DFT results

Crystal	Case	Method	Remark	Result
Hf-doped wurtzite Al0.75Sc0.25N with Hf on 6.25% of cation sites and charge-compensating vacancies on 2.08% of cation sites	(0001)-oriented film at -2% biaxial strain, single Al32Sc12Hf3N48 special quasirandom structure	r2SCAN+rVV10	this method missed its lab check	square of the thickness-mode electromechanical coupling factor kt 14.5 %
bare, unpassivated (100) MgO	Cl atom (bonded to Si, and to Mg of the surface; Cl-Si 2.13 Å, Cl-surface Mg 2.74 Å) of intact adsorbed Si2Cl6, θ = 0.71 nm⁻²	r2SCAN ΔSCF on r2SCAN+rVV10 geometries	not checked against measurements; a bond of the surface opens	Cl 2p3/2 XPS chemical shift referenced to the Cl atom bonded to Si in the free Si2Cl6 molecule -2.40 eV; initial-state Cl 2p3/2 chemical shift referenced to Si-bonded Cl in the free Si2Cl6 molecule -1.44 eV; Cl 2p3/2 core-level shift minus its initial-state part, relative to Cl bonded to Si in gas-phase Si2Cl6 -0.96 eV
gas-phase reaction Si(CH3)3(NHSi(CH3)3) + SiF(OH)(OSiH3)2 → Si(CH3)3(OSiF(OSiH3)2) + Si(CH3)3(NH2)	second reactant: a molecular model of a silanol beside a fluoride; surface modeled: silica	PBE0-D3(BJ)//ωB97X-D3(BJ)	not checked against measurements	enthalpic barrier at 298 K from infinitely separated reactants along the singlet reaction path 46.3 kJ/mol
otherwise H-covered Si(001)-2×1	reaction Si2H6(g) → SiH3* + SiH3* (dissociative adsorption; SiH3 goes to the Ge atom and SiH3 to the Si atom) at neighbouring atoms of two dimers in one row (bare Si and bare Ge), 2.36 nm² cell	RPBE//r2SCAN+rVV10	not checked against measurements	E_ads before reaction (negative = bound) 0.09 eV; reaction energy ΔE, separated reactants → product -1.85 eV
C2H2_ad → 2 CH_ad on W(110)	-	rev-vdW-DF2	this method missed its lab check	activation energy from the adsorbed reactant 1.08 eV; saddle-point energy with respect to the gaseous reactant -3.45 eV
(2×1)-reconstructed Si(100) carrying one H on every dimer atom	etch step (*Si)2(*SiH)SiH + CF2(g) → (*Si)2SiH-CF2-*SiH (CF2 inserting into the Si-Si dimer bond), 1.18 nm² surface cell	transition-state theory on HSE06-D3(BJ)//r2SCAN+rVV10 with a CCSD(T) cluster correction	r2SCAN+rVV10 missed its lab check on barriers	log10 of the rate of passing over the activation barrier in s⁻¹ per available site, gas reactant at 1 Torr, 25 °C -11.9; log10 of the rate of passing over the activation barrier in s⁻¹ per available site, gas reactant at 1 Torr, 250 °C -6.2; log10 of the rate of passing over the activation barrier in s⁻¹ per available site, gas reactant at 1 Torr, 600 °C -3.0; log10 k (k in s⁻¹) at 25 °C, starting from the adsorbed state -3.4
a-InGaZnO (In:Ga:Zn = 1:3:2)	O atom (bonded to 1 Ga and 2 Zn at 1.78 to 1.96 Å), defect-free, melt-quenched sample 3	HSE06 on r2SCAN geometries	such values missed their lab check; a learned potential made the glass	nuclear quadrupole coupling constant C_Q of ¹⁷O 5.78 MHz
potassium graphite (KC8)	r2SCAN-optimized geometry with lattice parameters a < b < c	GGA-PBEsol	-	Fermi velocity averaged over the Fermi surface 6.67 ×10⁵ m/s
second intermediate in the aqueous cleavage of the Sn-O bond of Sn(OH)3-OSi(OH)3 (a cluster model of a silicate of Sn) by HCl	3 further explicit waters, etchant at 1 mol/L, its parts already together, a path on which the metal first binds the new group; at this point: with the bond whole and a new group other than water on the metal	ωB97M-V/SMD//B3LYP-D4	-	Wiberg bond order between the central Sn and the leaving O 0.27; charge of the central Sn in Knizia's intrinsic atomic orbital scheme 1.83 e; intrinsic atomic orbital (IAO) charge of the departing oxygen -0.87 e; bond order (Wiberg) of the new Sn–Cl linkage 0.68
a-InGaZnO (In:Ga:Zn = 3:1:1)	In atom (bonded to 5 O; 3.22 Å from the defect) at an O vacancy holding one H (charge -1; as H on metal; the missing O was bonded to 2 In and 1 Zn; nearest metals In at 1.6 Å, In at 2.1 Å, In at 2.2 Å, Zn at 2.6 Å and Zn at 3.1 Å)	HSE06 on r2SCAN geometries	such values missed their lab check, which had only other elements; a learned potential made the glass; it may ionize in a larger cell; metals trap two of the electrons, and in HSE06 such forms are almost never as stable as charge +1	¹¹⁵In NMR quadrupolar coupling parameter C_Q -336 MHz
a-InGaZnO (In:Ga:Zn = 1:3:6)	O atom (neighbours Zn at 1.93 Å (which has 4 O), In at 2.14 Å (6 O), In at 2.15 Å (5 O); 5.01 Å from the defect) at an O vacancy holding two H (charge +1; as two H on metals; the missing O was bonded to 4 Zn; nearest metals Zn at 1.8 Å, Zn at 2.1 Å, Zn at 2.5 Å, Zn at 2.8 Å and Ga at 3.4 Å)	LAK on r2SCAN geometries	a learned potential made the glass; the structure isn't a minimum in HSE06; this form is never the stable one in HSE06	¹⁷O a_iso -24.6 MHz; smallest-magnitude principal value of the ¹⁷O hyperfine tensor 0.3 MHz; ¹⁷O hyperfine tensor eigenvalue of second-largest magnitude 0.6 MHz; ¹⁷O hyperfine coupling Azz (largest-magnitude principal value) -74.6 MHz
a-InGaZnO4 model prepared by cooling at 3 K/ps	O atom (bonded to 2 In, 1 Ga and 1 Zn; 3.96 Å from the defect) at interstitial H (charge +1; as a hydroxyl; nearest metals Ga at 2.5 Å, Ga at 2.6 Å, In at 2.6 Å, In at 2.7 Å and In at 2.7 Å)	r²SCAN	not checked against measurements; a learned potential made the glass; without the cell's charged background, about 0.2 eV higher per unit of positive charge; with the core hole its sign may differ	initial-state O 1s core-level binding energy shift relative to the O average in the defect-free film -0.10 eV; initial-state chemical shift of the O 1s XPS binding energy from the same atom's defect-free value 0.07 eV
acac loss from adsorbed RhO(acac), giving RhO* + acac*, on Rh(211)	acac: acetylacetonate	RPBE//rev-vdW-DF2	-	activation energy from the adsorbed reactant 0.32 eV
W vacancy in a stack of monoclinic HfO2(010) between W(110) electrodes	in the interfacial atomic layer of the electrode at interface 1, 2 O and 8 W nearest neighbours, areal density 9.4×10¹³ cm⁻²	GGA-PBEsol	one site in one model; only its sign was checked against measurements	change in electron barrier height, ΔΦB,n (positive = higher EWF) -0.07 eV
decomposition of adsorbed COH to adsorbed OH and adsorbed atomic carbon on Si-terminated CoSi2(111)	-	harmonic transition-state theory on RPBE//rev-vdW-DF2	the surface itself rearranges; a lower minimum than the products' lies just after the saddle	log10 of the reverse rate constant in s⁻¹ at 300 °C, per site at unit coverages 3.2
the reaction Ni(cyclo[CCHCHCHCH])(NO)* → Ni(NO)* + cyclo[CCHCHCHCH]* on Ni-terminated δ-Ni2Si(100) (axes b < a < c)	-	harmonic transition-state theory on optB88-vdW//rev-vdW-DF2	the same calculation in rev-vdW-DF2 missed its lab check on barriers	log10 k_fwd (s⁻¹) at 200 °C 6.2; log10 k_fwd (s⁻¹) at 300 °C 7.4; log10 k_fwd (s⁻¹) at 400 °C 8.2; log10 of the reverse rate constant in s⁻¹ at 300 °C, per site at unit coverages 8.4